First-principles data

crystal, symmetry, functional, remark, hole mass (harmonic mean over directions) [m_e]
ZnSnO2, P4mm, DFT-LDA, doubtful, 1.074